DFT results

Within r2SCAN, OsSr2N4 (P21/m, No. 11) is found to have a hole effective mass along the b axis of 1.6 m0, an effective mass of holes in a direction inclined at 7° to [101] of 6.5 m0 and an effective mass of holes in a direction inclined at 5° to [10−1] of 9.4 m0. In2NaF7 (Cmmm, No. 65) was studied in r2SCAN, where its effective hole mass parallel to a equals 1.9 m0 and its hole effective mass along the b axis equals 26 m0. Within r²SCAN+U, CoMgK2F6 (P4/mmm, No. 123) is found to have a hole effective mass in the ab plane of 13 m0. Cd(SH)2 (P-1) was studied in r²SCAN+rVV10, where its hole eff. mass (14° from ab-plane normal) equals 0.44 m0, its hole effective mass at 17° from the a axis equals 1.4 m0 and its effective mass of holes in a direction inclined at 11° to [110] equals 3.3 m0.